{"compound": "trigonal ScGe2SbSe5", "space_group": "P3m1", "method": "GLLB-SC", "theoretical energy band gap [eV]": 1.0}
{"compound": "vacancy-ordered double perovskite K2PtBr6", "space_group": "Fm-3m", "system": "+3% biaxial strain in the (001) plane", "method": "GW (G0W0 from PBE)", "theoretical direct band gap [eV]": 2.553}
{"compound": "orthorhombic HgZnSeTe", "space_group": "Pmm2", "method": "SCAN", "V/N [Å^3/atom]": 28}
{"compound": "tetragonal Hf2CSe2", "space_group": "I4/mmm", "system": "in the Hf2CS2 lattice", "method": "DFT (r2SCAN)", "remark": "doubtful", "electronic density of states near the Fermi level (within about 0.2 eV) [states/eV per atom]": 0.088}